Crystal & System & Functional & Remark & Zn 2p3/2 binding energy (referenced to the vacuum level of the adsorbate-free surface, calibrated to one measured line) [eV] \\
\hline
clean (10-10) surface of wurtzite ZnO & surface Zn atom (bonded to 4 O; 1.1 Å below the adsorbate-free surface's top heavy atom) beside the adsorbed product of the step AlMe2* → AlMe* + Me* (earlier: AlMe3 monomer dissociates at its bond to Me), θ = 0.75 nm⁻² & PBEsol ΔSCF on r2SCAN+rVV10 geometries & its lab check passed, but had no case like this; its calibration, in a metal, may not carry over; the product may have lower forms & 1026.43 \\